Simulation summary

Within PBEsol, a neutral Ir-on-Co antisite in W2IrCo in P4/mmm (32-atom cell, from the pure elements) is found to have a formation energy of -0.50 eV.
Within r²SCAN, Cu<sub>3</sub>AgGa<sub>4</sub>O<sub>8</sub> in R-3m is found to have an electron effective mass of 0.46 m_e.
Co<sub>3</sub>Ga<sub>2</sub>Al<sub>2</sub>(0001) in R-3m (6.4 Å film) was studied in r²SCAN, where its work function equals 4.79 eV.
The (110) surface of Fr3IrF6 in Fm-3m (6.8 Å film) was studied in PBEsol (remark: doubtful: the cells may differ in a second way, such as a distortion that only some of them made, so their differences needn't come from the stated change), where its electron affinity equals 1.69 eV.
Within r²SCAN, Mn on the Hf site (MnHf) (site 3 of 3) in Hf<sub>5</sub>TiC<sub>6</sub> in P-3m1 (1 in 20) is found to have a density of states within about 0.4 eV of the Fermi level of 0.132 states/eV per atom, a spin polarisation near the Fermi level of 0.56 %, a net spin moment of the cell of 2.873 μB and a largest spin moment on one atom of 2.950 μB.
Within HSE06+BSE, TaNbO<sub>5</sub> in Cm is found to have a binding energy of the lowest direct exciton of 0.722 eV, an energy of the lowest bright exciton of 3.813 eV and a refractive index at 589 nm with excitons of 2.140.
Co<sub>2</sub>Zn<sub>2</sub>Ga(100) in P4/mbm (5.9 Å film) was studied in PBEsol, where its surface energy equals 1.95 J/m2.
A sheet of Hf4ZrSe10 in C2/m (2 layers) was studied in LDA, where its electron affinity equals 5.34 eV.
Within rev-vdW-DF2, Li<sub>2</sub>SrAg<sub>2</sub>P<sub>2</sub> in R-3m is found to have a calculated band gap of 0.00 eV.
Within SevenNet-l3i5 (machine-learned potential), CaAg<sub>2</sub>In(10-10) in P6<sub>3</sub>/mmc (4.1 Å film) is found to have a surface energy of 0.79 J/m2.
Within PBEsol, a (010)-oriented surface of Ge₃SSeTe in Cm, No. 8 (film 4.0 angstroms in thickness) is found to have an electron affinity of 3.97 eV.
Within HSEsol, the (110) surface of SiGe in Fmmm (12.7 Å film, hydrogen-capped) is found to have a calculated band gap of 1.15 eV. As measured, Si0.5Ge0.5 (alloy, amorphous) has an optical gap of 1.43 eV (film, hydrogenated a-Si,Ge:H, about 50 at.% Ge, magnetron sputtered, Tauc plot).